Calculated properties

HgMoTa2 [Fm-3m] / DFT-PBE (remark: doubtful) / total density of states (TDOS) at E_F: 0.235 states/eV per atom / Fermi velocity averaged over the Fermi surface: 2.340 10⁵ m/s
fluorite-type cobalt disilicide [Fm-3m] / DFT-PBEsol / total density of states (TDOS) at E_F: 0.338 states/eV per atom / Fermi velocity averaged over the Fermi surface: 7.621 10⁵ m/s
Sc3B2N5 [C2/m] / DFT (LDA) / total density of states (TDOS) at E_F: 0.112 states/eV per atom
TaGeSi [I4mm], on the lattice of WGeSi / DFT-PBEsol / total density of states (TDOS) at E_F: 0.267 states/eV per atom / Fermi velocity averaged over the Fermi surface: 8.165 10⁵ m/s
CoTe [P63/mmc], -1.5% biaxial strain in the (0001) plane / r²SCAN+SOC / total density of states (TDOS) at E_F: 0.615 states/eV per atom / E_strain: 5.304 meV per atom / average of the two in-plane principal stresses (tension taken as positive): -3.364 GPa
GaInNAs [Pmm2] / DFT-PBE / total density of states (TDOS) at E_F: 0.249 states/eV per atom / Fermi velocity averaged over the Fermi surface: 5.101 10⁵ m/s
AuSi4 [Ccce], under 2.5 GPa pressure / DFT-PBE / total density of states (TDOS) at E_F: 0.394 states/eV per atom
Pr3BePSe4 [P-43m] / DFT-r2SCAN / total density of states (TDOS) at E_F: 2.575 states/eV per atom / degree of spin polarisation around E_F: 98.86 % / largest local spin magnetic moment μ_spin: 1.924 μ_B